{"compound": "In2Ga2P2SbAs", "space_group": "Pm", "system": "Pm ordering, 46% unlike pairs", "method": "PBE0", "remark": "doubtful: it includes the strain energy of another functional's geometry", "relative energy taking the Pm atomic ordering with 62% unlike-species pairs as zero [meV per atom]": 21.66}
{"compound": "InGaAl2P4", "space_group": "Cm", "method": "LDA", "relative energy taking the Pm atomic ordering with 62% unlike-species pairs as zero [meV per atom]": 0.277}
{"compound": "In4NPAs2", "space_group": "P1", "method": "SCAN", "remark": "doubtful: it includes the strain energy of another functional's geometry", "relative energy taking the Pm atomic ordering with 62% unlike-species pairs as zero [meV per atom]": 5.270}
{"compound": "In2GaAlP2As2", "space_group": "Pm", "system": "Pm order with 46% unlike pairs", "method": "PBE", "relative energy taking the Pm atomic ordering with 62% unlike-species pairs as zero [meV per atom]": 20.18}